Task: estimate the PBEsol result for the (10-10) surface plane of Co4ZnGa3 intermetallic [R-3m, rhombohedral] (thickness t = 3.5 Å).
Answer: mean nearest-neighbour distance 2.332 angstrom, film thickness measured between the outermost atomic centers 4.064 angstrom and minimum interatomic distance 2.288 angstrom